Calculated properties

| crystal | symmetry | functional | net moment [μB/atom] |
|---|---|---|---|
| hexagonal Bi2TlAu3 | P-6m2 | r2SCAN | 0.0 |